First-principles data

RbScZnBr4Cl2 (space group C2) was studied in HSE06+BSE, where its binding energy of the lowest zero-momentum exciton equals 1.189 eV, its lowest bright exciton energy equals 3.191 eV and its 589 nm refractive index with excitonic contributions included equals 2.001.
AlB2N3 (space group I-4m2) (+0.5% biaxial strain in the (001) plane) was studied in HSE06+BSE, where its binding energy of the lowest zero-momentum exciton equals 0.334 eV and its 589 nm refractive index with excitonic contributions included equals 2.184.
Within HSE06+BSE, Li2O (space group Fm-3m) (+0.5% uniaxial strain along [001]) is found to have a binding energy of the lowest zero-momentum exciton of 0.963 eV, a lowest bright exciton energy of 6.074 eV and a 589 nm refractive index with excitonic contributions included of 1.830. Measurements on unstrained Li2O (Fm-3m) find a refractive index of 1.644 (at 589.3 nm, 293 K).
ordered Hf0.25Zr0.5Ti0.25O2 (space group P-42m) (+0.5% biaxial strain in the (100) plane) was studied in G0W0+BSE, where its binding energy of the lowest zero-momentum exciton equals 0.624 eV, its lowest bright exciton energy equals 4.791 eV and its 589 nm refractive index with excitonic contributions included equals 2.313.
Within HSE06+BSE, SrAs2O6 (space group C2/m) (on the lattice of SrV2O6) is found to have a binding energy of the lowest zero-momentum exciton of 0.676 eV, a lowest bright exciton energy of 3.322 eV and a 589 nm refractive index with excitonic contributions included of 1.986.
Within HSE06+BSE, Ga2Bi2SrO7 (space group R32) (on the lattice of SrBi2Al2O7) is found to have a binding energy of the lowest zero-momentum exciton of 0.667 eV, a lowest bright exciton energy of 3.713 eV and a 589 nm refractive index with excitonic contributions included of 2.143.
Within HSE06+BSE, ordered Ba0.5Sr0.5ZrO3 (space group Imm2) (on the lattice of BaSrPb2O6) is found to have a binding energy of the lowest zero-momentum exciton of 0.496 eV and a 589 nm refractive index with excitonic contributions included of 2.222.
Ca2MgO3 (space group P-3m1) was studied in G0W0+BSE, where its binding energy of the lowest zero-momentum exciton equals 0.869 eV and its 589 nm refractive index with excitonic contributions included equals 1.870.